Simulation summary

crystal & symmetry & case & functional & D(E) averaged from about 0.2 eV below to about 0.2 eV above E_F [states/eV per atom] \\
\hline
Ru6Pt(0001) slab & R-3m, rhombohedral & t_film = 15.4 Å & SCAN+rVV10 & 1.060 \\
SrAuBi(11-20) slab & P-6m2, hexagonal & t_film = 7.2 Å & r²SCAN & 0.249 \\